Compound & Case & Method & Remark & Gain in potential energy (at 0.8 fs) [eV] & Gain in potential energy (at 5 fs) [eV] & Gain in potential energy (at 9.2 fs) [eV] & Gain in potential energy (at 13.4 fs) [eV] & Gain in potential energy (at 17.6 fs) [eV] & Gain in potential energy (at 21.7 fs) [eV] \\
\hline
HfO$_2$($\bar{1}$11) (monoclinic, clean surface) & one impact of a neutral 50 eV Ar atom, incident at 55° from the normal, on a line that passes 1.49 Å from O 0.6 Å below the top and 0.70 Å from Hf 0.9 Å below the top, slab at 0 K, depths below the host's highest atom, negative above it & r2SCAN molecular dynamics & one trajectory, not a mean & -0.02 & -0.03 & -0.02 & 0.00 & 0.03 & 0.06 \\